DFT results

PBE gives alpha-Si3N4 [P31c] (-1.2% biaxial strain in the (0001) plane) a strain normal to the (0001) plane of 0.684 %.
LAK gives VTi2Hf2N5 [I4/mmm, tetragonal] a density of states within about 0.2 eV of the Fermi level of 0.456 states/eV per atom.